First-principles data

| Formula | System | Method | Remark | Lowest-formation-energy charge state with the Fermi level at the valence band edge of amorphous InGaZn<sub>4</sub>O<sub>7</sub> [e] |
|---|---|---|---|---|
| vacant O site with 2 N occupying 2 adjacent O sites, near the amorphous HfO<sub>2</sub>/amorphous InGaZn<sub>4</sub>O<sub>7</sub> interface | depth in a-InGaZn<sub>4</sub>O<sub>7</sub> = 0.6 Å, relative to interface 1 | HISS | one site in one model; shallow levels aren't counted; involves a charge at which two N have bonded as N2 or its anion; the defect moves or rebonds away from this site; includes a wider rearrangement of the stack; a more oxidized form may be more stable | 6 |